{"formula": "SiFI3 on δ-Ni2Si(100), Ni-terminated, in the b < a < c axis setting", "xc": "r²SCAN+rVV10//rev-vdW-DF2", "remark": "the same calculation in rev-vdW-DF2 missed its lab check", "adsorption energy (negative if bound) [eV]": -1.97, "formation energy (against HF(g), SiH4(g), HI(g) and H2(g)) [eV]": -5.29}
{"formula": "magnesium", "sg": "No. 139", "case": "r2SCAN-optimized geometry", "xc": "HSE06 + Boltzmann transport with a constant mean free path", "remark": "the same calculation in r2SCAN missed its lab check; in the main functional it relaxed into a higher symmetry; the lattice has imaginary phonons at 295 K in one or more functionals", "apparent carrier density from the size of the mean Hall coefficient at 295 K [×10²² cm⁻³]": 18.4, "Hall mobility at 295 K per nm of mean free path [cm²/(V s)]": 0.432}
{"formula": "rutile tin dioxide", "sg": "No. 136", "case": "Pt_Sn, 1e20 neutral defects per cm³ at 300 K, in the relaxation time approximation", "xc": "PBEsol (partly with r²SCAN force constants) + T-matrix and Boltzmann transport", "remark": "the same calculation in r2SCAN missed its lab check", "phonon frequency (below which 50% of the heat is carried) [THz]": 2.8, "phonon mean free path (below which 50% of the heat is carried) [nm]": 62}
{"formula": "AlTi2N", "sg": "No. 194", "case": "Ru_i", "xc": "r²SCAN", "remark": "not checked against measurements", "solution energy (against bulk Ru) [eV]": 1.49}
{"formula": "disilicon dinitride oxide", "sg": "No. 36", "case": "C_N–C_N center, charge +1, spin 1/2, about C1 symmetry, nucleus: Si with 1 O at 1.62 Å, 2 N at 1.71 to 1.72 Å and 1 C at 1.83 Å, 1.83 Å from the atom with the most spin", "xc": "HSE06", "remark": "this charge is never the stable one", "net spin on the atom (in its Voronoi cell) [electrons]": 0.010, "net s spin on the atom (in its PAW sphere) [electrons]": -0.003, "net p spin on the atom (in its PAW sphere) [electrons]": -0.005, "net d spin on the atom (in its PAW sphere) [electrons]": 0.006}
{"formula": "aqueous [Hf(C3H4O3)(OH)2(H2O)3]", "case": "pentagonal bipyramidal, singlet, ligand bound by 1 alcohol O and 1 carboxyl O; ligand, in any protonation state: L-lactate", "xc": "ωB97M-V/SMD//B3LYP-D4 with 12 explicit outer waters", "total intrinsic atomic orbital charge on the outer waters [e]": -0.05}
{"formula": "polar orthorhombic (Pca21) ZrO2 with uncompensated vacancies on 3.12% of the O sites", "case": "(111) film at +2% biaxial strain, Zr32O62 cell", "xc": "LDA", "remark": "not checked against measurements", "mean static permittivity (at fixed strain)": 26.7, "static permittivity normal to the film (at fixed strain)": 25.9, "mean optical permittivity": 6.12, "static permittivity along the long axis a (at fixed strain)": 23.0, "static permittivity along b (at fixed strain)": 28.8, "static permittivity along the polar axis c (at fixed strain)": 28.4}
{"formula": "bare TiN(100) slab", "case": "reaction Ru(dmbd)(CO)3 → Ru(CO)3* + dmbd* (Ru(dmbd)(CO)3 = tricarbonyl(2,3-dimethylbutadiene)ruthenium) at a full inhibitor layer of acetylacetone (enol) (bound by Hacac → C5H7O2* + ½ H2; 3.4 per nm²), 1.78 nm² slab cell, gas phase at 10 Pa", "xc": "transition-state theory on optB88-vdW//r²SCAN+rVV10", "remark": "not checked against measurements; from a constrained structure, not a true saddle; its electronic state is in doubt; the final products' energy is unknown; with estimated vibrations", "log10 of the net rate per site in s⁻¹, ignoring competing reactions (150 °C)": -72.9, "log10 of the net rate per site in s⁻¹, ignoring competing reactions (250 °C)": -59.6, "log10 of the net rate per site in s⁻¹, ignoring competing reactions (350 °C)": -50.6}